Simulation summary

titanium disilicide (No. 70), Sb on the Si site (Sb_Si) | r2SCAN meta-GGA | Sb Bader charge: -0.59 e | magnetic moment on the Sb atom: 0 μB | Ω_rel: 9.8 Å3 | minimum Sb-Ti distance: 2.62 Å | minimum Sb-Si distance: 2.68 Å
RuTi (No. 221), Sb diffusion by exchange with a vacancy, occupying the Ti lattice site, associated with a missing Ti atom | r2SCAN meta-GGA | Q_Bader(Sb), lowest-energy state: 0.15 e | magnetic moment of the antimony atom in the minimum-energy configuration: 0 μB | relaxation volume in the lowest-energy state: -2.2 Å3 | d_min(Sb-Ru) in the lowest-energy configuration: 2.66 Å | d_min(Sb-Ti) in the lowest-energy configuration: 3.06 Å